Calculated properties

V2O2F3 in Cc by r2SCAN+U -> electrons per atom (filled shells, V 3d) 2.9, band centre from the valence band top (filled shells, V 3d) -3.11 eV, electrons per atom (filled shells, O 2p) 4.9, band centre from the valence band top (filled shells, O 2p) -4.22 eV, electrons per atom (filled shells, F 2p) 5.6, band centre from the valence band top (filled shells, F 2p) -5.17 eV
NdMgGa in P6̄2m by r2SCAN -> shear modulus 43.9 GPa, Young's modulus 106 GPa, Poisson ratio 0.20, density 5.45 g/cm³, hydrostatic bulk modulus 59.0 GPa, universal anisotropy index 0.36
Gd2MgTl in Fm-3m by r2SCAN -> electrons per atom (filled shells, Tl 6p) 2.6, band centre from the Fermi level (filled shells, Tl 6p) -1.75 eV
C₁₁H₁₁BrO₂ in P1̄ by HSE06 -> calculated least direct gap 3.61 eV, calculated band gap with spin-orbit coupling 3.57 eV
CsPb₃Cu₄Cl₁₂ in R32 by r2SCAN+U+rVV10 -> net magnetic moment 0.05 μB/atom
LaBiO₃ in C2/c by r2SCAN shifted to the HSE06 gap -> refractive index at 589 nm (along b) 2.07, refractive index at 589 nm (at 50° from a) 2.11, refractive index at 589 nm (at 31° from c) 2.13
langasite-type Sr₃Al₃TaSi₂O₁₄ by r2SCAN -> electrons per atom (filled shells, Al 3p) 0.7, band centre from the valence band top (filled shells, Al 3p) -3.40 eV, electrons per atom (filled shells, Ta 5d) 2.3, band centre from the valence band top (filled shells, Ta 5d) -3.37 eV, electrons per atom (filled shells, Si 3p) 0.9, band centre from the valence band top (filled shells, Si 3p) -3.87 eV
AmPt6B2 in P6/mmm by r2SCAN -> nearest neighbours (Pt–B) 2.14 Å, nearest neighbours (Am–Pt) 3.11 Å
ZrNi3Si2 in P6/mmm by r2SCAN -> states at the Fermi level per eV per atom of its element (Zr 4d) 0.63, states at the Fermi level per eV per atom of its element (Ni 3d) 0.32, states at the Fermi level per eV per atom of its element (Si 3p) 0.16
pseudobrookite Fe₂TiO₅ by r2SCAN+U -> field gradient Vzz (Fe) 4.44 ×10²¹ V/m², field gradient's asymmetry (Fe) 0.92, field gradient Vzz (Ti) 2.26 ×10²¹ V/m², field gradient's asymmetry (Ti) 0.79, quadrupole coupling size (Ti) 13.5 MHz, highest NQR line (Ti) 2.70 MHz
Li₅Mg₇ in C2/m by r2SCAN -> resistivity times mean free path along worst axis 16.0 ×10⁻¹⁶ Ω m²
Gd4NCl5 in C2/m by HSE06 -> calculated band gap 0.22 eV
PdInSn₃ in C2/m by r2SCAN -> plasma frequency 4.04 eV, rms Fermi velocity 7.03 ×10⁵ m/s, resistivity times mean free path 22.7 ×10⁻¹⁶ Ω m², lowest plasma frequency 3.42 eV, highest plasma frequency 4.61 eV, resistivity times mean free path along best axis 18.2 ×10⁻¹⁶ Ω m²
La₂H₄Po in R3̄m by r2SCAN -> mean Bader basin volume (La) 21.3 Å³, mean Bader basin volume (H) 9.8 Å³, mean Bader basin volume (Po) 39.2 Å³
C₄H₆CuO₆ in P2₁/c by r2SCAN+rVV10 -> mean Bader charge (Cu) 1.28 e, mean Bader charge (H) 0.28 e, mean Bader charge (C) 1.08 e, mean Bader charge (O) -1.22 e
SrAl3Ge3 in R-3 by r2SCAN -> elastic constant (C11) 100 GPa, elastic constant (C12) 37.0 GPa, elastic constant (C13) 25.9 GPa, elastic constant (C33) 67.5 GPa, elastic constant (C44) 27.5 GPa, elastic constant (C14) 1.0 GPa